Calculated properties

Formula; Space group; System; Functional; Remark; Result
TiHfPb2O6; R3m; +1% biaxial strain parallel to (11-20); GGA-PBEsol; -; electron effective mass 1.06 m_e
Mg3F2Br4; I4/mmm; +1.2% biaxial strain parallel to (001); PET-MAD-S 1.6 (machine-learned potential); -; volume 25.9 Å³/atom
ZrHf3O8; P-42m; -; GGA-PBE; -; theoretical band gap 4.46 eV
YIn2AlO6; R3; +1.6% uniaxial strain along [0001]; r²SCAN; -; electron effective mass 0.32 m_e
CoCdO3; P4/mmm; initial structure: P4/mbm; GGA-PBEsol; -; "density 7.119 g/cm³; mean distance to the nearest neighbour 1.984 Å; lattice constant a 3.598 Å; shortest distance from Co to another atom 1.799 Å"
NbTaS4; P-6m2; -; GGA-PBE; -; theoretical band gap 0.00 eV
6H-ZnS; P63mc; +1.6% biaxial strain in the (0001) plane; PET-OMat-S (machine-learned potential); -; "energy relative to the unstrained cell 4.682 meV/atom; mean in-plane stress, positive in tension 2.265 GPa"
RuSi2; Fm-3m; at the lattice parameters of CoSi2; LDA; without LO-TO splitting; highest zone-center phonon 408 cm-1